DFT results

Compound & Symmetry & System & Method & Solution enthalpy ΔH_sol of copper [eV] & Enthalpy of solution of Cu at saturation [eV] & ΔV per Cu atom [Å3] & ΔH_sol(saturation) − ΔH_sol(elemental reference) [eV] \\
\hline
ScTi5N4 & C2/m & dilute Cu solute & r2SCAN & 2.20 & 2.27 & -1.0 & 0.07 \\
ZrTa2C3 & C2/m & dilute Cu solute & r2SCAN & 2.84 & 2.84 & 8.5 & 0.00 \\
Ti₈C₃N₄ & No. 1 & dilute Cu impurity & r2SCAN & 3.11 & 3.11 & 10.3 & 0.00 \\
MoW₂Ta & No. 1 & dilute Cu impurity & r2SCAN & 1.87 & 1.87 & -2.5 & 0.00 \\
Hf5Os6Ga2 & I4/mmm & dilute Cu solute & r2SCAN & 0.95 & 0.95 & -2.0 & 0.00 \\
UY₂N₃ & No. 71 & dilute Cu impurity & r2SCAN & 2.46 & 2.46 & -1.8 & 0.00 \\
Ti₆CN₃ & No. 11 & dilute Cu impurity & r2SCAN & 1.38 & 1.40 & 9.8 & 0.02 \\
Zr₄ScN & No. 15 & dilute Cu impurity & r2SCAN & 1.10 & 1.63 & 9.7 & 0.53 \\
MoTaTiC₃ & No. 63 & dilute Cu impurity & r2SCAN & 3.21 & 3.21 & 0.0 & 0.00 \\
NbTaHfC₃ & No. 44 & dilute Cu impurity & PBEsol & 2.89 & 2.89 & 8.5 & 0.00 \\
NbTaTi₂C₄ & No. 13 & dilute Cu impurity & r2SCAN & 3.02 & 3.02 & 8.7 & 0.00 \\
VTiB₂C & No. 166 & dilute Cu impurity & r2SCAN & 1.93 & 1.93 & 8.6 & 0.00 \\
Zr₆Hf₃N & No. 36 & dilute Cu impurity & r2SCAN & 0.76 & 1.33 & -8.5 & 0.57 \\
MoTc2Si & P42/n & dilute Cu solute & r2SCAN & 0.56 & 0.56 & -3.2 & 0.00 \\
TaTi₃C₄ & No. 139 & dilute Cu impurity & r2SCAN & 2.07 & 2.07 & 8.6 & 0.00 \\
V₄C₃N & No. 221 & dilute Cu impurity & r2SCAN & 2.54 & 2.54 & 8.5 & 0.00 \\